Calculated properties

v2-sregTM predicts that HfRh5 (Cmmm) has an electronic density of states near the Fermi level (within about 0.2 eV) of 1.128 states/eV per atom. HSE06 predicts that orthorhombic AuRhGeS4 (Imma, no. 74) (-2.25% biaxial strain in the (100) plane, other dimensions held) has a calculated lowest direct band-gap energy E_dir of 1.590 eV and a direction-averaged in-plane stress σip (positive for tension) of -6.323 GPa.